Si5C3 (P-4m2) was studied in WC, where its theoretical band gap equals 0.0 eV.